Calculated properties

When chalcopyrite ZnSnN2 (I-42d) is calculated with HSE06 hybrid DFT, the calculated band gap is 1.2 eV.

When Al1 C3 Li1 Si2 (Cmc21) is calculated with DD-r²SCANH, the minimum direct energy gap less the fundamental gap with the dielectric-dependent hybrid DD-r²SCANH is 0.00 eV.

We ran r2SCAN meta-GGA on Mg1 N3 Ti2 (Immm) (spin-orbit: if heavy) and found that its electrical resistivity due to phonon scattering at room temperature in the direction of highest conductivity (r²SCAN plus any spin-orbit coupling correction) is 22.83 micro-ohm cm, its resistivity anisotropy ρ_max/ρ_min (r2SCAN, with any spin-orbit correction) is 1.57, its Ziman resistivity ρe-ph at T = 77 K (r²SCAN plus SOC correction, if any) is 1.41 micro-ohm cm, its temperature coefficient of resistivity (TCR) due to electron-phonon scattering at room temperature is 0.473 % per K, its Drude relaxation time at room temperature (r2SCAN, with any spin-orbit correction) is 8.9 fs and its r2SCAN plasma energy including any spin-orbit correction is 4.57 eV.

We ran r2SCAN meta-GGA on Li1 Po4 Te3 (Pm-3m) and found that its transparency bandwidth above the lowest plasmon energy is 0.22 eV, its photon-energy span of the hyperbolic band is 0.00 eV, its chroma C* is 1, its L* value is 98, its a* (+ red, − green) is 0.00 and its b* (yellowness/blueness) is 1.

We ran r2SCAN meta-GGA on B1 Na1 O2 (R-3m) and found that its E_f is -2.3 eV per atom. In experiments on B1 Na1 O2 (trigonal, R-3c), the formation enthalpy is -976 kJ/mol (298 K).

We ran strained cells' levels (r²SCAN, without spin-orbit coupling) on Cu2HgZn2Si2Te8 (P-4) (temperature: 600, bands: hse06, carriers: holes, doping: 19) and found that its hole deformation potential Ξh is 1.5 eV.

When Au1 In1 Te4 Zn2 (I-42m) (temperature: 600, bands: hse06, carriers: holes, doping: 19) is calculated with strained cells' levels (r²SCAN, without spin-orbit coupling), the hole deformation potential Ξh is 2.3 eV.

When ordered In0.5Ga0.5N (I-42d) (temperature: 300) is calculated with r²SCAN+rVV10, the κL,c(300 K) from DFT (r2SCAN) + phonon BTE is 61.74 W/mK and the gain in phonon thermal conductivity at room temperature on removing isotope scattering (r2SCAN with a dispersion correction) is 4.8 %.